Simulation summary

crystal, symmetry, functional, result
InGaB2As4, No. 1, r²SCAN+rVV10, hole effective mass mh* harmonically averaged over directions 0.159 m0
Sr3RuO5, Immm, DFT (PBEsol), net spin moment 0.05 Bohr magnetons per atom